SrZn₂P₂ in P-3m1, (11-20) facet, 6.1 Å thick film | DFT-HSE06 | average nearest-neighbor distance 2.518 Å | vertical distance between the film's topmost and bottommost nuclei 4.285 Å | min. internuclear distance 2.375 Å
YB6 in Pm-3m, Pb substituting for Y, 1 in 8 | DFT-r2SCAN | unit cell dimension a 4.104 Å | ⟨d⟩ from the doped site to its 24 NNs 3.031 Å | atomic volume change ΔΩ/Ω_0 1.131 %
NiAs-type TiSe in P63/mmc, Al substituting for Ti, 1 in 18 | DFT-r2SCAN (remark: doubtful: the cells may differ in a second way, such as a distortion that only some of them made, so their differences needn't come from the stated change) | substitution energy E_sub 2.38 eV
TlTaF₆ in R-3m, neutral point defect Taᵢ, 24-atom supercell | DFT-r2SCAN | largest host-atom relaxation distance 0.794 Å
Pt₈Pd, (110)-oriented film, film thickness ~12 Å, {100}-oriented with respect to the parent cubic axes, Ru in place of the outermost Pt | HSE12s | DOS near E_F (about ±0.2 eV) 0.936 states/eV per atom
Mn in I-43m, point defect Zn_{Mn} (site 3 of 4), substitution level 1/29 | DFT-r2SCAN (remark: doubtful) | DOS near E_F (about ±0.4 eV) 0.758 states/eV per atom | spin polarisation in the vicinity of the Fermi level -8.51 %
ordered Cd₀.₃Hg₀.₁Zn₀.₆S in Pm | DFT-PBEsol | formation enthalpy -0.66 eV per atom
Ca₂ZnNAs in P2₁/m, (0 1 0) facet, 5.7 Å thick film | DFT-r2SCAN | EA 2.72 eV
Hf₃TaNi₂ in Fmm2 | BEEF-vdW | DOS near E_F (about ±0.2 eV) 0.860 states/eV per atom
RhPdAs, (10-10)-oriented film, with a thickness of about 11 Å, orientation given in the ordered crystal's own axes | SOGGA | DOS near E_F (about ±0.2 eV) 0.409 states/eV per atom
Fe₂Rh₆B in Fm-3m | PET-OMat-S (machine-learned potential) | formation enthalpy -0.06 eV per atom
ordered Y₃Sc₀.₅In₀.₅N₄ in P2/m | DFT-PBEsol | formation enthalpy -1.64 eV per atom
LaRuGe3 in I4mm | DFT-r2SCAN | unit cell dimension a 4.435 Å | unit-cell edge length c 10.14 Å
ordered Ge₀.₄Si₀.₆ in I-4m2, neutral point defect Siᵢ, Ge-rich limit, 30-atom supercell | DFT-HSE06 (remark: doubtful: it includes the strain energy of another functional's geometry) | energy of formation 4.14 eV
GdFe2B2 in I4/mmm, (100) surface, 7.2 Å film | DFT-r2SCAN | specific surface energy 2.11 J/m2
NaScIn₂Cl₆ in R3, point defect Hg_{In} (site 2 of 2), substitution level 1/8 | DFT-PBEsol | theoretical largest gap near E_F 1.908 eV | theoretical E_LUMO − E_HOMO 0.277 eV